Simulation summary

PET-OMAD-S (machine-learned potential) run on tetragonal lead titanium oxide, titanium-site hafnium, sublattice concentration 1/6 finished: substitution energy E_sub = -0.98 eV
PET-OMat-S (machine-learned potential) run on orthorhombic N₄Ti₃Zr (Cmmm), zirconium-site molybdenum, sublattice concentration 1/4 finished: substitution energy E_sub = 2.59 eV
PBEsol run on monoclinic MoN₅Ti₄ (C2/m), neutral titanium monovacancy (site 1 of 2), 30-atom host supercell, chemical potentials taken from the elemental phases finished: formation enthalpy = 3.34 eV
MACE-MPA-0 (machine-learned potential) run on Mg3Zn2O5 (Immm), (010) surface, 4.3 Å film finished: surface energy σ = 0.71 J m⁻²
PBE run on tetragonal MnNaP (P4/nmm), (100) face, d_slab = 9.4 Å finished: surface energy σ = 0.94 J m⁻²
rev-vdW-DF2 run on rhombohedral BiSbSnTe₄ (R3m), isolated sheet, 2 ML (remark: doubtful) finished: ionisation energy = 4.96 eV
PBE run on orthorhombic Nb₂O₆PbSr (Cmmm), oxygen-site phosphorus (2-fold site), sublattice concentration 1/18 finished: density of states within about 0.4 eV of the Fermi energy = 0.296 states/eV per atom
revPBE run on 1T-hafnium diselenide (P3̄m1), isolated sheet, 1-layer slab finished: conduction band minimum below the vacuum level = 4.92 eV
PBE run on cubic AgMgTiTl (F4̄3m), (110) face, d_slab = 9.6 Å finished: mean distance to the closest neighbouring atom = 2.848 Å, vertical distance between the film's topmost and bottommost nuclei = 8.220 Å, shortest interatomic distance d_min = 2.788 Å
HSE06@PBE run on gallium(III) arsenide (GaAs), (110) surface slab, ~8 Å thick, outermost As replaced by Sb finished: ionisation energy = 4.72 eV
PBE run on tetragonal O₆Sr₂TaTi (I4/m), tantalum-site niobium, sublattice concentration 1/4 (remark: doubtful: it includes the strain energy of another functional's geometry) finished: substitution energy E_sub = 0.42 eV
EAM (force field) run on khatyrkite (Al₂Cu), (101) face, d_slab = 5.6 Å finished: surface energy σ = 1.22 J m⁻²
PBEsol run on InAl2GaO6 (R3) finished: formation energy from the elements = -2.44 eV atom⁻¹
PBE run on indium(III) phosphide (InP), (110) face, d_slab = 10.4 Å finished: ionisation energy = 5.19 eV [experiment: ionisation energy = 5.69 eV (zincblende, (110) face, 300 K, photoemission)]
HSE06 run on CdHgSSe (P3m1), (11-20) surface, 8.4 Å film finished: ionisation energy = 6.23 eV
LAK run on monoclinic SSeSn (C2), selenium-site antimony (site 2 of 2), sublattice concentration 1/8 (remark: doubtful: it includes the strain energy of another functional's geometry) finished: substitution energy E_sub = 1.97 eV